First-principles data

At the PBE0 level, Ac2MgZrO6 (P21/c) shows a PBE0 band gap of 5.72 eV.
According to PBE0, BaNaBr3 (#62) has a PBE0 band gap of 6.36 eV.
At the PBE0 level, LiCdBO3 (P-6) shows a PBE0 band gap of 4.63 eV.
According to PBE0, SnBH3S (#156) has a PBE0 band gap of 2.75 eV.